At the DFT-r2SCAN level, trigonal CaGaSiH (No. 156) (on the lattice of CaGaGeH) shows a hole effective mass (harmonic mean over directions) of 0.383 m_0.

At the DFT-PBE level, monoclinic ordered Ge₀.₇₅Si₀.₂₅O₂ (No. 10) (-1% biaxial strain in the (100) plane) shows a hole effective mass (harmonic mean over directions) of 1.382 m_0, a ΔE vs. the undeformed cell of 2.519 meV per atom and an average in-plane stress (tensile positive) of -4.141 GPa.

According to DFT-PBEsol, trigonal ordered ZnS₀.₅Se₀.₅ (No. 156) (+3% uniaxial strain along [11-20]) has a hole effective mass (harmonic mean over directions) of 0.357 m_0, a ΔE vs. the undeformed cell of 4.562 meV per atom and a uniaxial normal stress (compression negative) of 2.427 GPa.

According to DFT-PBE, hexagonal ZnO (No. 186) has a hole effective mass (harmonic mean over directions) of 0.372 m_0. When ZnO (wurtzite, P63mc) is measured, the hole mass is 0.59 m_e (single value).

At the DFT (LDA) level, rhombohedral YScGa₂N₄ (No. 166) shows a hole effective mass (harmonic mean over directions) of 0.688 m_0.

According to DFT-r2SCAN, orthorhombic GaAl₂N₃ (No. 21) has a hole effective mass (harmonic mean over directions) of 0.639 m_0.

According to DFT-PBEsol, PbCdSe2 (R-3m) (remark: doubtful: the gap is so narrow that the bands may be inverted) has a hole effective mass (harmonic mean over directions) of 0.413 m_0.

According to vdW-DF2, tetragonal Ba₃Zr₂SnO₉ (No. 123) (remark: doubtful) has a hole effective mass (harmonic mean over directions) of 1.465 m_0.